Within GGA-PBEsol, GaScO₃ in R32 (at the lattice parameters of GaAlO₃) is found to have a m_e* of 1.10 m₀.
ordered YSc₀.₅In₀.₅N₂ in R3m was studied in mBJ, where its m_e* equals 0.50 m₀.
pyrochlore Pb₂Ta₂O₇ in Fd3̄m (12 GPa) was studied in AM05, where its m_e* equals 0.92 m₀.
Within RPBE, SrLa₃As₃S in P6̄m2 is found to have a m_e* of 0.88 m₀.